{"formula": "WSn3S5Se3", "sg": "Cm", "case": "Bi substituting for S (site 1 of 3), 1 in 10", "xc": "v2-sregTM", "density of states within about 0.4 eV of the Fermi level [states/eV per atom]": 0.238}
{"formula": "monoclinic Hf1 O8 Ti2 W1", "sg": "C2, #5", "case": "neutral Hf on the Ti site (Hf_Ti), 36 atoms/cell", "xc": "r2SCAN meta-GGA", "density of states within about 0.4 eV of the Fermi level [states/eV per atom]": 0.300, "spin polarisation near the Fermi level [%]": 85.55, "net spin moment of the cell [μB]": 5.971, "largest spin moment on one atom [μB]": 0.765}
{"formula": "orthorhombic S4 Se4 Ta1 W3", "sg": "Pmm2, #25", "case": "Sb atom occupying a Se lattice site (Sb_Se) (next to 3 W), sublattice concentration 1/8", "xc": "r²SCAN+D3(BJ)", "density of states within about 0.4 eV of the Fermi level [states/eV per atom]": 0.423}
{"formula": "cubic Laves phase lanthanum dialuminide", "sg": "Fd-3m, #227", "case": "In atom occupying an Al lattice site (In_Al), sublattice concentration 1/16", "xc": "HSE03", "density of states within about 0.4 eV of the Fermi level [states/eV per atom]": 0.498}